DFT results

With r2SCAN+rVV10, we obtain for intermetallic Ni2AgCu3 (Pm) a density of states within about 0.2 eV of the Fermi level of 0.591 states/eV per atom. Calculations on a 2D sheet of Sn3GeSSe7 with DFT-r2SCAN yield an electron affinity of 5.42 eV. With DFT-PBE, we obtain for the yttrium scandium gallium nitride YSc2GaN4 (I4/mmm) a lowest optical phonon at the zone centre (negative if imaginary) of -197.6 cm⁻¹. With PET-OMat-S (machine-learned potential), we obtain for intermetallic NiAgCu4 (Cm) a formation energy of 0.08 eV/atom. With DFT-PBE, we obtain for ZnK4CSe (R3m) a lattice constant a of 5.535 Å, a lattice constant c of 25.39 Å, a density of 2.312 g/cm³, a mean distance to the nearest neighbour of 2.700 Å, a shortest distance from K to its first shell of neighbours of 2.828 Å and a longest distance from K to its first shell of neighbours of 4.096 Å. With MACE-MPA-0 (machine-learned potential), we obtain for the scandium gallium aluminum oxide ScGa2AlO6 (Cm) (+4.5% biaxial strain in the (001) plane, other dimensions held) an energy relative to the unstrained cell of 46.82 meV/atom and a mean in-plane stress, positive in tension of 13.70 GPa. Calculations on Ga3AlO6 (Cm) (-1.6% uniaxial strain along [010]) with DFT-PBE yield a volume of 10.5 Å³/atom. Calculations on double perovskite FeCrLa2O6 (R-3) (-3% uniaxial strain along [0001]) with DFT-PBE (remark: not the ground state) yield a net magnetic moment of 0.75 μB/atom. Calculations on 4H-SiC (P63mc) with DFT-r2SCAN yield a computed smallest direct gap of 3.801 eV. In experiments on SiC (3C, F-43m), the smallest direct gap is 6.0 eV (298 K). Calculations on a 2D sheet of indium gallium selenide In5GaSe6 (+3% biaxial strain in its plane) with DFT-PBEsol yield a computed band gap of 1.13 eV. With DFT-PBEsol, we obtain for the titanium molybdenum nickel silicide Ti2MoNiSi4 (Pm) a volume of 13.9 Å³/atom. With DFT-PBEsol, we obtain for Cs2SiF6 (Fm-3m) a mean electron effective mass of 0.50 m_e. Calculations on Sc5InN6 (P2/m) (+1% uniaxial strain along [010]) with DFT-r2SCAN (remark: without LO-TO splitting) yield a highest zone-center phonon frequency of 648 cm-1. With DFT-PBE, we obtain for the tungsten rhenium oxide WReO6 (P4/mmm) (at 12 GPa) a lattice constant a of 3.756 Å, a lattice constant c of 7.515 Å, a density of 7.300 g/cm³, a mean distance to the nearest neighbour of 1.871 Å, a longest distance from Re to its first shell of neighbours of 1.878 Å and a change in volume of -4.482 %. With DFT (LDA), we obtain for Hg4SeSTe2 (P4/mmm) a density of states within about 0.2 eV of the Fermi level of 0.501 states/eV per atom. Calculations on intermetallic RhPt2Pd2Au3 (P2/m) (-3% biaxial strain in the (001) plane) with DFT-PBE yield an energy relative to the unstrained cell of 26.93 meV/atom and a mean in-plane stress, positive in tension of -9.518 GPa. Calculations on La2K2Sb2O (Imm2) with MACE-MPA-0 (machine-learned potential) (remark: without LO-TO splitting) yield a highest zone-center phonon frequency of 336 cm-1. With PET-OMat-S (machine-learned potential), we obtain for intermetallic Ta3Ir2Co6Al (Cm) (remark: without LO-TO splitting) a highest zone-center phonon frequency of 360 cm-1. With DFT-PBE, we obtain for GaIn2AsSb2 (Imm2) (+1.5% uniaxial strain along [010]) a lattice constant a of 4.481 Å, a lattice constant b of 13.70 Å, a lattice constant c of 6.285 Å, a density of 5.319 g/cm³, a mean distance to the nearest neighbour of 2.666 Å and a shortest distance from Sb to its first shell of neighbours of 2.700 Å. Calculations on the cerium zirconium oxide Ce3ZrO8 (C2/m) (at 10 GPa) with DFT-PBEsol yield a volume of 12.0 Å³/atom. Calculations on a 2D sheet of zinc bismuth telluride ZnBi2Te4 with DFT (LDA) yield a hole mass (harmonic mean over directions) of 0.351 m_e. Calculations on Ti6SeS5 (P-6m2) (-1.5% biaxial strain in the (0001) plane) with DFT-PBEsol yield a volume of 14.3 Å³/atom. Calculations on Mg2Hg3SeTe4 (Imm2) with PET-MAD-S 1.6 (machine-learned potential) yield a lowest optical phonon at the zone centre (negative if imaginary) of 20.74 cm⁻¹. With PET-MAD-S 1.6 (machine-learned potential), we obtain for CsBr2Cl (P4/mmm) (remark: without LO-TO splitting) a highest zone-center phonon frequency of 262 cm-1.